Y4Ni4Bi3Sb5 [P-4m2] by r2SCAN → nearest neighbours (Ni–Sb) 2.55 Å, nearest neighbours (Y–Ni) 3.09 Å, nearest neighbours (Bi–Bi) 3.11 Å, nearest neighbours (Bi–Sb) 3.11 Å
Ir3Nb [P63/mmc] by r2SCAN → nearest neighbours (Ir–Ir) 2.73 Å, nearest neighbours (Nb–Ir) 2.76 Å
Al2Hf6Mn [P-62m] by r2SCAN → nearest neighbours (Hf–Mn) 2.64 Å, nearest neighbours (Hf–Al) 2.95 Å
Ag2Sr4Zn [R-3m] by r2SCAN → nearest neighbours (Sr–Ag) 3.33 Å, nearest neighbours (Sr–Zn) 3.34 Å
EuK2Se5Si [P21/c] by r2SCAN+rVV10 → nearest neighbours (Si–Se) 2.26 Å, nearest neighbours (Se–Se) 2.52 Å, nearest neighbours (Eu–Se) 3.04 Å, nearest neighbours (K–Se) 3.15 Å
GdKO2 [P63/mmc] by r2SCAN → nearest neighbours (Gd–O) 2.34 Å, nearest neighbours (K–O) 2.81 Å
Al2Nb3Ti3 [Pmmm] by r2SCAN → nearest neighbours (Ti–Al) 2.76 Å, nearest neighbours (Ti–Nb) 2.77 Å, nearest neighbours (Nb–Nb) 2.78 Å
Cl2F4PdRb2 [I4/mmm] by r2SCAN → nearest neighbours (Pd–F) 1.93 Å, nearest neighbours (Pd–Cl) 2.31 Å, nearest neighbours (Rb–F) 3.15 Å
C2Cr4GeIn [P-6m2] by r2SCAN → nearest neighbours (Cr–C) 2.02 Å, nearest neighbours (Cr–Ge) 2.66 Å, nearest neighbours (Cr–In) 2.91 Å
BaGa2Ni3 [C2/m] by r2SCAN → nearest neighbours (Ni–Ni) 2.31 Å, nearest neighbours (Ni–Ga) 2.36 Å, nearest neighbours (Ba–Ni) 3.05 Å
OSiTi3 [Cmcm] by r2SCAN → nearest neighbours (Ti–O) 2.05 Å, nearest neighbours (Ti–Si) 2.53 Å
BiClSb [C2/m] by r2SCAN+rVV10 → nearest neighbours (Bi–Cl) 2.78 Å, nearest neighbours (Sb–Sb) 2.79 Å
Y3CoNi8 [R-3m] by r2SCAN → nearest neighbours (Ni–Ni) 2.43 Å, nearest neighbours (Co–Ni) 2.51 Å, nearest neighbours (Y–Ni) 2.83 Å
In8Ni4Sc [I4/mmm] by r2SCAN → nearest neighbours (Ni–In) 2.70 Å, nearest neighbours (Sc–In) 2.99 Å
CoMnTa4 [I422] by r2SCAN → nearest neighbours (Mn–Co) 2.48 Å, nearest neighbours (Ta–Mn) 2.63 Å
InZn2Zr2 [Cmmm] by r2SCAN → nearest neighbours (Zn–Zn) 2.50 Å, nearest neighbours (Zn–In) 2.75 Å, nearest neighbours (Zr–Zn) 2.87 Å